Computed values

| Formula | Symmetry | Method | Remark | Result |
|---|---|---|---|---|
| Ca2SbAs2 | P4/mbm | r2SCAN+rVV10 | - | elastic stiffness C11 79.0 GPa; elastic stiffness C12 62.7 GPa; elastic stiffness C13 29.7 GPa; elastic stiffness C33 103 GPa; elastic stiffness C44 19.6 GPa; elastic stiffness C66 48.8 GPa |
| Zr6ON2 | Pnnm | r2SCAN meta-GGA | - | elastic stiffness C11 288 GPa; elastic stiffness C12 107 GPa; elastic stiffness C13 89.5 GPa; elastic stiffness C22 310 GPa; elastic stiffness C23 88.1 GPa; elastic stiffness C33 310 GPa |
| C6H4N3NaO3S | P21/c, no. 14 | r2SCAN+rVV10 | - | elastic stiffness C11 39.1 GPa; elastic stiffness C12 10.2 GPa; elastic stiffness C13 6.7 GPa; elastic stiffness C22 21.0 GPa; elastic stiffness C23 9.4 GPa; elastic stiffness C33 18.9 GPa |
| La6PSe5 | C2/m, no. 12 | r2SCAN+rVV10 | - | elastic stiffness C11 126 GPa; elastic stiffness C12 41.1 GPa; elastic stiffness C13 59.8 GPa; elastic stiffness C22 125 GPa; elastic stiffness C23 59.9 GPa; elastic stiffness C33 105 GPa |
| CuCoF6 | P-1, no. 2 | r2SCAN+U | - | elastic stiffness C44 66.2 GPa; elastic stiffness C55 61.9 GPa; elastic stiffness C66 46.3 GPa; elastic stiffness C14 -27.9 GPa; elastic stiffness C15 -0.6 GPa; elastic stiffness C16 3.2 GPa |
| SrAgZn2Al | Imm2 | r2SCAN meta-GGA | - | elastic stiffness C11 96.5 GPa; elastic stiffness C12 23.8 GPa; elastic stiffness C13 52.3 GPa; elastic stiffness C22 99.4 GPa; elastic stiffness C23 50.3 GPa; elastic stiffness C33 84.0 GPa |
| In3Sn5 | Pmmm | r2SCAN meta-GGA | - | elastic stiffness C44 3.7 GPa; elastic stiffness C55 26.0 GPa; elastic stiffness C66 2.4 GPa |
| NaBaAgGeS4 | I-4, no. 82 | r2SCAN meta-GGA | - | elastic stiffness C16 4.0 GPa |
| CaGa2Te4 | I-4, no. 82 | r2SCAN+rVV10 | - | elastic stiffness C11 59.1 GPa; elastic stiffness C12 18.2 GPa; elastic stiffness C13 18.9 GPa; elastic stiffness C33 20.1 GPa; elastic stiffness C44 13.8 GPa; elastic stiffness C66 7.7 GPa |
| La6P2Te3S | C2/m, no. 12 | r2SCAN+rVV10 | - | elastic stiffness C11 157 GPa; elastic stiffness C12 22.3 GPa; elastic stiffness C13 30.2 GPa; elastic stiffness C22 118 GPa; elastic stiffness C23 66.7 GPa; elastic stiffness C33 111 GPa |
| Zr3Rh2In3 | P-62m, no. 189 | r2SCAN meta-GGA | - | elastic stiffness C11 210 GPa; elastic stiffness C12 95.4 GPa; elastic stiffness C13 90.8 GPa; elastic stiffness C33 177 GPa; elastic stiffness C44 68.3 GPa |
| CaMgSb2 | Pnma, no. 62 | r2SCAN+rVV10 | - | elastic stiffness C11 66.1 GPa; elastic stiffness C12 15.1 GPa; elastic stiffness C13 15.9 GPa; elastic stiffness C22 97.3 GPa; elastic stiffness C23 26.3 GPa; elastic stiffness C33 84.7 GPa |
| IrPd3Pt4 | I4/mmm, no. 139 | r2SCAN meta-GGA | - | elastic stiffness C11 326 GPa; elastic stiffness C12 215 GPa; elastic stiffness C13 211 GPa; elastic stiffness C33 311 GPa; elastic stiffness C44 90.4 GPa; elastic stiffness C66 109 GPa |
| Ti3Ta2NbC6 | C2/m, no. 12 | r2SCAN meta-GGA | - | elastic stiffness C11 584 GPa; elastic stiffness C12 144 GPa; elastic stiffness C13 157 GPa; elastic stiffness C22 587 GPa; elastic stiffness C23 158 GPa; elastic stiffness C33 557 GPa |
| beta-thorium tetrachloride | - | r2SCAN+rVV10 | - | elastic stiffness C11 113 GPa; elastic stiffness C12 17.8 GPa; elastic stiffness C13 23.1 GPa; elastic stiffness C33 43.7 GPa; elastic stiffness C44 17.2 GPa; elastic stiffness C66 12.0 GPa |
| ScHf2NbC4 | P2/m, no. 10 | r2SCAN meta-GGA | - | elastic stiffness C46 8.6 GPa |
| CuSn(SO4)2 | P-1, no. 2 | r2SCAN meta-GGA | - | elastic stiffness C44 27.2 GPa; elastic stiffness C55 34.6 GPa; elastic stiffness C66 34.0 GPa; elastic stiffness C14 12.3 GPa; elastic stiffness C15 2.8 GPa; elastic stiffness C16 8.5 GPa |
| CaMg5Sn6 | Immm, no. 71 | r2SCAN meta-GGA | - | elastic stiffness C44 10.4 GPa; elastic stiffness C55 20.8 GPa; elastic stiffness C66 13.7 GPa |
| Pd6GaSn2 | P-62m, no. 189 | r2SCAN meta-GGA | - | elastic stiffness C11 214 GPa; elastic stiffness C12 134 GPa; elastic stiffness C13 139 GPa; elastic stiffness C33 137 GPa; elastic stiffness C44 61.5 GPa |
| Ta3Nb3B4 | Amm2, no. 38 | r2SCAN meta-GGA | - | elastic stiffness C44 213 GPa; elastic stiffness C55 199 GPa; elastic stiffness C66 198 GPa |
| ScMg2Cu | Cmcm, no. 63 | r2SCAN meta-GGA | - | elastic stiffness C11 72.0 GPa; elastic stiffness C12 51.7 GPa; elastic stiffness C13 56.5 GPa; elastic stiffness C22 85.3 GPa; elastic stiffness C23 39.2 GPa; elastic stiffness C33 88.2 GPa |
| Ca3SnSe4 | Cmmm, no. 65 | r2SCAN+rVV10 | - | elastic stiffness C11 98.5 GPa; elastic stiffness C12 18.5 GPa; elastic stiffness C13 46.8 GPa; elastic stiffness C22 126 GPa; elastic stiffness C23 18.1 GPa; elastic stiffness C33 95.5 GPa |
| ScTaPt2Sn2 | Pmn21 | r2SCAN meta-GGA | - | elastic stiffness C44 78.1 GPa; elastic stiffness C55 77.8 GPa; elastic stiffness C66 55.9 GPa |
| BaSrRhIn | R3m, no. 160 | r2SCAN+rVV10 | elastically unstable | elastic stiffness C11 42.3 GPa; elastic stiffness C12 46.0 GPa; elastic stiffness C13 9.7 GPa; elastic stiffness C33 21.4 GPa; elastic stiffness C44 3.8 GPa; elastic stiffness C14 1.8 GPa |